Calculated properties

r²SCAN run on calcite-type AlBO3 (space group R-3c) finished: strength per volume of all the infrared lines between 770 and 1250 cm⁻¹ = 0.00 km/mol per Å³